First-principles data

Calculations on a neutral Lu vacancy in LuBiO4 (C2/c) (24-atom cell) with DFT (PBEsol) (remark: doubtful: the cell isn't fully relaxed) yield a total spin moment per cell of 3 μ_B and a largest local magnetic moment (spin contribution) of 0.626 μ_B.
With SCAN0, we obtain for P substituting for Se (P_Se) in FeRbSe₂ (C2/c, no. 15) (substitution level 1/16) a total spin moment per cell of 1 μ_B and a largest local magnetic moment (spin contribution) of 3.820 μ_B.
With PBEsol+SOC, we obtain for C substituting for Se (3-fold site) in rhombohedral Bi2Se3 (R-3m) (8.33% C) (remark: doubtful: the moment doesn't fit the electron count, so bands are partly filled on this k-mesh) a total spin moment per cell of 1.3 μ_B, a largest local magnetic moment (spin contribution) of 0.390 μ_B and a maximum magnitude of the site-projected orbital moment of 0.009 μ_B.
With r2SCAN meta-GGA, we obtain for Cr substituting for In (Cr_In) in ZnGaInO₄ (R3m, no. 160) (substitution level 1/4) a total spin moment per cell of 3 μ_B and a largest local magnetic moment (spin contribution) of 2.653 μ_B.
Calculations on neutral interstitial H (Hᵢ) in Ca₂NH (Fd-3m, no. 227) (32-atom host supercell) with DFT (PBEsol) yield a total spin moment per cell of 1 μ_B and a largest local magnetic moment (spin contribution) of 0.148 μ_B.
With r²SCAN+D3(BJ)-ATM, we obtain for N substituting for O (N_O) (next to 2 Ge and 1 Hf) in SnHfGe₂O₈ (Cmmm, no. 65) (substitution level 1/32) a total spin moment per cell of 1 μ_B and a largest local magnetic moment (spin contribution) of 0.734 μ_B.
With PBEsol+SOC, we obtain for As substituting for S (As_S) (site 4 of 5) in Sn₂Zr₂S₅Se₃ (P3m1, no. 156) (substitution level 1/20) (remark: doubtful: the moment doesn't fit the electron count, so bands are partly filled on this k-mesh) a total spin moment per cell of 0.567 μ_B, a largest local magnetic moment (spin contribution) of 0.121 μ_B and a maximum magnitude of the site-projected orbital moment of 0.005 μ_B.
Calculations on Y substituting for Sc in Sc2MnS4 (I41/amd) (1 in 8) with DFT (PBEsol) (remark: not the ground state) yield a total spin moment per cell of 20 μ_B and a largest local magnetic moment (spin contribution) of 4.111 μ_B.
With r2SCAN meta-GGA, we obtain for Fe substituting for P (Fe_P) in wurtzite-derived Mg₂PN₃ (substitution level 1/6) a total spin moment per cell of 3 μ_B and a largest local magnetic moment (spin contribution) of 2.255 μ_B.
Calculations on Zr substituting for Nb (Zr_Nb) in NbTaK₂O₆ (Cm, no. 8) (substitution level 1/4) with HSE06 hybrid DFT (remark: doubtful) yield a total spin moment per cell of 1 μ_B.
With r2SCAN meta-GGA, we obtain for In substituting for Mn in ScMnF5 (C2/c) (1 in 4) a total spin moment per cell of 16 μ_B and a largest local magnetic moment (spin contribution) of 4.364 μ_B.
Calculations on a neutral O interstitial (Oᵢ) in SnMnCa₂Se₄ (P2/m, no. 10) (32-atom host supercell) with DFT (PBEsol) yield a total spin moment per cell of 18 μ_B and a largest local magnetic moment (spin contribution) of 4.315 μ_B.
Calculations on Zr substituting for Co in hcp Co (P63/mmc) (1 in 36) with r²SCAN+rVV10 (remark: doubtful) yield a total spin moment per cell of 59.61 μ_B.
With DFT-LDA, we obtain for Sb substituting for Ga (Sb_Ga) in wurtzite GaAs (substitution level 1/18) (remark: doubtful) a total spin moment per cell of 0.003 μ_B.
Calculations on neutral interstitial Cl (Clᵢ) in Cs₄ClI₃ (Cmmm, no. 65) (32-atom host supercell) with r²SCAN+rVV10 yield a total spin moment per cell of 1 μ_B and a largest local magnetic moment (spin contribution) of 0.412 μ_B.
With TASK, we obtain for Au substituting for Sc (Au_Sc) in 2H-CuScO₂ (P6₃/mmc, no. 194) (substitution level 1/8) a total spin moment per cell of 2 μ_B and a largest local magnetic moment (spin contribution) of 0.788 μ_B.
With DFT (PBEsol), we obtain for In substituting for Sn (In_Sn) in SnHfSr₂O₆ (I4/m, no. 87) (substitution level 1/4) a total spin moment per cell of 0.903 μ_B and a largest local magnetic moment (spin contribution) of 0.089 μ_B.
With DFT-LDA, we obtain for P substituting for S in InGaSSe (C2/m) (1 in 6) (remark: doubtful) a total spin moment per cell of 0.333 μ_B and a largest local magnetic moment (spin contribution) of 0.175 μ_B.
Calculations on a neutral Cl vacancy (2-fold site) in KMnCl3 (I4/mcm) (30-atom cell) with DFT-LDA (remark: doubtful) yield a total spin moment per cell of 0.000 μ_B and a largest local magnetic moment (spin contribution) of 4.175 μ_B.
Calculations on Br substituting for S (Br_S) (next to 2 Th) in ThCs₂H₂S₄ (P-1, no. 2) (substitution level 1/16) with r2SCAN meta-GGA (remark: doubtful) yield a total spin moment per cell of 0.168 μ_B and a largest local magnetic moment (spin contribution) of 0.038 μ_B.
With MS0, we obtain for Na substituting for Zn (Na_Zn) (site 2 of 8) in ZnS (P3m1, no. 156) (substitution level 1/24) (remark: doubtful) a total spin moment per cell of 0.129 μ_B and a largest local magnetic moment (spin contribution) of 0.024 μ_B.
With HSEsol, we obtain for a neutral vacant Sr site (Va_Sr) (site 1 of 2) in Fe₂TiSr₃O₉ (P-3m1, no. 164) (45-atom host supercell) a total spin moment per cell of 22 μ_B and a largest local magnetic moment (spin contribution) of 3.410 μ_B.
With r2SCAN meta-GGA, we obtain for Zr substituting for Mn (Zr_Mn) (next to 4 Co and 4 Mn) in AlCoMn₂ (F-43m, no. 216) (substitution level 1/16) a total spin moment per cell of 61 μ_B and a largest local magnetic moment (spin contribution) of 3.734 μ_B.
Calculations on N substituting for O in TeOF2 (Pca21) (25% N) with optB88-vdW yield a total spin moment per cell of 1 μ_B and a largest local magnetic moment (spin contribution) of 0.558 μ_B.
Calculations on In substituting for Hg (In_Hg) in HgAg₂SiS₄ (I-42m, no. 121) (substitution level 1/4) with DFT (PBEsol) (remark: doubtful) yield a total spin moment per cell of 0.458 μ_B and a largest local magnetic moment (spin contribution) of 0.099 μ_B.
Calculations on Ge substituting for Bi (Ge_Bi) (site 1 of 2) in Bi₂Sr₂O₅ (Pnma, no. 62) (substitution level 1/8) with r2SCAN meta-GGA yield a total spin moment per cell of 1 μ_B and a largest local magnetic moment (spin contribution) of 0.126 μ_B.
Calculations on Be substituting for B (Be_B) in Mg₃BN₃ (P4/mmm, no. 123) (substitution level 1/8) with r2SCAN meta-GGA yield a total spin moment per cell of 1 μ_B and a largest local magnetic moment (spin contribution) of 0.123 μ_B.
Calculations on Au substituting for Ni (Au_Ni) (site 3 of 3) in Ni₃PtO₆ (R3, no. 146) (substitution level 1/12) with r2SCAN meta-GGA yield a total spin moment per cell of 1 μ_B and a largest local magnetic moment (spin contribution) of 1.656 μ_B.
Calculations on F substituting for O (F_O) (5-fold site) in CrLiRbO₄ (P31c, no. 159) (12.5% F substitution) with MS0 yield a total spin moment per cell of 1 μ_B and a largest local magnetic moment (spin contribution) of 0.966 μ_B.
With vdW-DF-C09, we obtain for Bi substituting for Hf (Bi_Hf) in HfS₃ (P2₁/m, no. 11) (substitution level 1/8) (remark: doubtful: the moment doesn't fit the electron count, so bands are partly filled on this k-mesh) a total spin moment per cell of 0.875 μ_B and a largest local magnetic moment (spin contribution) of 0.151 μ_B.
With r2SCAN meta-GGA, we obtain for Cl substituting for Se (Cl_Se) (6-fold site) in ZrPbK₂Se₄ (P2/m, no. 10) (substitution level 1/16) a total spin moment per cell of 1 μ_B and a largest local magnetic moment (spin contribution) of 0.275 μ_B.
Calculations on a neutral S-on-Br antisite defect (S_Br) in a sheet of ZrS₂Br₂ (30-atom host supercell) with DFT (PBEsol) yield a total spin moment per cell of 1 μ_B and a largest local magnetic moment (spin contribution) of 0.145 μ_B.